Calculated properties

r2SCAN+rVV10 with PBEsol's Born charges and ε∞ run on (111) superlattice composed of the perovskites SrTiO3 and CaTiO3, 2 and 2 cation planes in turn, stress-free, space group P1, pseudocubic axes a ≤ b ≤ c, single domain at 0 K and fixed strain (remark: this method missed its lab check; a very soft mode makes the permittivity uncertain normal to the layers; functionals disagree over twofold along one direction; functionals disagree on whether it's polar; the cell is polar, so this may be a frozen ferroelectric's response; omits the quantum motion that keeps real SrTiO3 non-polar) finished: smallest principal static dielectric constant εs,min = 660, middle eigenvalue of ε_static = 1090, maximum principal static relative permittivity = 2650